[r2SCAN] RbTi2(PO4)3 (P2_13, No. 198): shear elastic modulus = 64 GPa, Young's modulus E = 160 GPa
[r2SCAN+U+rVV10] Ni12O13 (C2/m, No. 12): shear elastic modulus = 94 GPa, Young's modulus E = 244 GPa
[r2SCAN] Co3NiPd2 (Pm, No. 6): shear elastic modulus = 65 GPa, Young's modulus E = 175 GPa
[r2SCAN+rVV10] In4As3Se (I-42m): shear elastic modulus = 11 GPa, Young's modulus E = 32 GPa
[r2SCAN+rVV10] Rh3InBi2 (P6/mmm): shear elastic modulus = 51 GPa, Young's modulus E = 135 GPa
[r2SCAN+rVV10] spinel silver orthomolybdate: shear elastic modulus = 13 GPa, Young's modulus E = 38 GPa
[r2SCAN] Hf5PdGe2 (Cmcm, No. 63): shear elastic modulus = 64 GPa, Young's modulus E = 166 GPa
[r2SCAN+rVV10] Ga2HfTeSe3 (P3m1, No. 156): shear elastic modulus = 18 GPa, Young's modulus E = 45 GPa
[r2SCAN] LaOBr (lanthanum oxide bromide) (P4/nmm, No. 129): shear elastic modulus = 28 GPa, Young's modulus E = 68 GPa
[r2SCAN] BaMn3Co8Ge3As2 (P4/mmm): shear elastic modulus = 72 GPa, Young's modulus E = 180 GPa
[r2SCAN+U] BiCuO3 (R3c): shear elastic modulus = 61 GPa, Young's modulus E = 157 GPa
[r2SCAN+U] Y7AlW8O32 (P1): shear elastic modulus = 72 GPa, Young's modulus E = 187 GPa
[PBEsol] Sr2Cu(AsO4)2 (C2/m): shear elastic modulus = 17 GPa, Young's modulus E = 45 GPa
[r2SCAN+rVV10] Ba6RuSn2 (Fm-3m, No. 225): shear elastic modulus = 15 GPa, Young's modulus E = 36 GPa
[r2SCAN] Lu4BiSb3 (Pm-3m, No. 221): shear elastic modulus = 43 GPa, Young's modulus E = 107 GPa
[r2SCAN+U] IrVO4 (Cmcm, No. 63): shear elastic modulus = 52 GPa, Young's modulus E = 135 GPa
[r2SCAN] CaTa8C8 (Cmmm, No. 65): shear elastic modulus = 95 GPa, Young's modulus E = 237 GPa
[r2SCAN+rVV10] Li3SbSe4 (Pmn21): shear elastic modulus = 11 GPa, Young's modulus E = 28 GPa
[r2SCAN+U] MoSi2O7 (Cc): shear elastic modulus = 26 GPa, Young's modulus E = 54 GPa
[r2SCAN] Zr4C3N (Pm-3m, No. 221): shear elastic modulus = 184 GPa, Young's modulus E = 440 GPa
[r2SCAN] Ir3Ge7 (Im-3m, No. 229): shear elastic modulus = 100 GPa, Young's modulus E = 249 GPa
[r2SCAN] Fe4AlSi3 (P4/mmm, No. 123): shear elastic modulus = 160 GPa, Young's modulus E = 396 GPa
[r2SCAN+rVV10] P2Te3 (P21/c): shear elastic modulus = 13 GPa, Young's modulus E = 31 GPa
[r2SCAN] RuSn (P2_13, No. 198): shear elastic modulus = 82 GPa, Young's modulus E = 211 GPa
[r2SCAN] LaPb7 (Fm-3m, No. 225): shear elastic modulus = 13 GPa, Young's modulus E = 35 GPa
[r2SCAN] FeCo4As4 (I4/m, No. 87): shear elastic modulus = 56 GPa, Young's modulus E = 145 GPa
[r2SCAN] Ni13Pd3B (R-3m): shear elastic modulus = 70 GPa, Young's modulus E = 188 GPa
[r2SCAN+rVV10] Li4Al3Sb2Te2I3 (I-4m2): shear elastic modulus = 12 GPa, Young's modulus E = 33 GPa
[PBEsol] Zr2ON2 (C2/c, No. 15): shear elastic modulus = 86 GPa, Young's modulus E = 226 GPa
[r2SCAN] CuGeSiP3 (Cc): shear elastic modulus = 63 GPa, Young's modulus E = 155 GPa
[PBEsol] YAu4In5Sn2 (P-42m, No. 111): shear elastic modulus = 19 GPa, Young's modulus E = 52 GPa
[r2SCAN] triclinic cupric tungstate (P-1, No. 2): shear elastic modulus = 57 GPa, Young's modulus E = 148 GPa